crystal  case  theory  remark  initial-state contribution to the In 1s binding energy shift from the average over In atoms in the defect-free film [eV]  initial-state indium 1s core-electron binding energy minus that of the same atom without the defect [eV]
amorphous form of InGaZnO₄  In atom (bonded to 6 O; 2.92 Å from the defect) at interstitial H (charge -1; as a hydroxyl; nearest metals Zn at 2.5 Å, Zn at 2.6 Å, In at 2.6 Å, In at 2.8 Å and Ga at 2.9 Å)  r2SCAN meta-GGA  not checked against measurements; a learned potential made the glass; metals trap two of the electrons, and in HSE06 such forms are almost never as stable as charge +1; includes a lasting rearrangement of the glass; without the cell's charged background, about 0.2 eV higher per unit of positive charge; with the core hole its sign may differ  -0.15  -0.10